Calculated properties

[AM05] BiLaLi2Se4 in P2/m, #10, V_{La}^×, 32-atom cell: net spin moment of the cell = 0.985 μB, largest spin moment on one atom = 0.185 μB
[DFT-HSE06] CsKSb3 in Fmmm, neutral Sb vacancy (8-fold site), 30-atom cell, from the pure elements (remark: doubtful: it includes the strain energy of another functional's geometry): formation energy = 1.4 eV
[DFT (LDA)] V2Cu5Ni in P-4m2: density of states within about 0.4 eV of the Fermi level = 0.777 states/eV per atom
[DFT-HSE06] LaNbSi3 in P63/mmc (remark: doubtful: it includes the strain energy of another functional's geometry): formation energy = -0.7 eV/atom
[DFT (LDA)] Ru3Ta2Si2 in R3m, #160, Si_{Ru}^× (site 1 of 3), 28-atom cell (remark: doubtful): net spin moment of the cell = 0.000 μB
[r²SCAN+D3(BJ)] HfSeTe, V_{Hf}^× (next to 4 Se and 2 Te) in a sheet, 27-atom cell (remark: doubtful): electron affinity = 4.6 eV
[DFT-r2SCAN] germanium(II) sulfide, N_{S} in a sheet, 3.7% N (remark: doubtful: a missing or small moment may come from starting with too little spin, or none): work function = 6.1 eV
[WC] ordered BeSe0.5Te0.5 (110) in I-42d, #122, 9.5 Å film: electron affinity = 2.0 eV
[AM05] CaF2 in P-62m, neutral F vacancy (4-fold site), 54-atom cell, Ca-rich (remark: doubtful: it includes the strain energy of another functional's geometry): formation energy = 0.8 eV
[DFT-r2SCAN] GaZn8Ag4 in Pmm2, #25, Cd_{Ag} (site 3 of 4), 12.5% Cd: density of states within about 0.4 eV of the Fermi level = 0.257 states/eV per atom
[PET-OMat-S (machine-learned potential)] InCuSbS4 in Imma, #74: bulk modulus = 67 GPa
[DFT-PBEsol] Co8W (001) in I4/mmm, #139, 7.0 Å film: mean distance to the nearest neighbour = 2.384 Å, distance between the film's outermost nuclei = 5.203 Å, shortest distance between two atoms = 2.374 Å
[DFT-HSE06] Nb2WMo in P4/mmm, (110) surface, 4.5 Å film: theoretical band gap = 0.0 eV
[DFT-HSE06] SnPtHf6 in Pm-3, #200: density of states within about 0.4 eV of the Fermi level = 0.649 states/eV per atom
[HISS] Sc2NO (001) in C2/c, #15, 6.7 Å film: theoretical band gap = 0.0 eV
[DFT-PBEsol] ordered Ta1.5Nb2.5N3 in Amm2, #38: formation energy = -1.1 eV/atom
[r²SCAN0] Ag3Rb2CsAs2 in R-3m, #166, V_{As}^×, 32-atom cell: largest spin moment on one atom = 0.045 μB
[HISS] Ga2Ag3Sc2 (100) in Cmmm, #65, 10.3 Å film: density of states within about 0.2 eV of the Fermi level = 0.443 states/eV per atom
[GAM] Zn2CdTe3 in C2221, #20, Hg_{Zn} (site 2 of 2), 1 in 8 (remark: doubtful: it includes the strain energy of another functional's geometry): substitution energy = 0.6 eV
[DFT-r2SCAN] C15 Co2Zr, Ta_{Zr}, 1 in 8: density of states within about 0.4 eV of the Fermi level = 1.218 states/eV per atom
[r²SCAN+rVV10] Al6As5Sb in Pmm2, #25, Zn_{Al} (site 1 of 4), 1 in 12: theoretical widest gap near the Fermi level = 0.862 eV, theoretical gap between filled and empty levels = 0.000 eV
[HISS] V10Mn in C2/m, (001) surface, 14.6 Å film: theoretical band gap = 0.0 eV
[MACE-MPA-0 (machine-learned potential)] Ag2Cu6Rh in Imm2, #44: transverse speed of sound in a polycrystal = 2.143 km/s, elastic Debye temperature = 299.9 K
[DFT-r2SCAN] AlZn2Ba in R-3m, #166, V_{Al}^×, 32-atom cell, from the pure elements: formation energy = 1.1 eV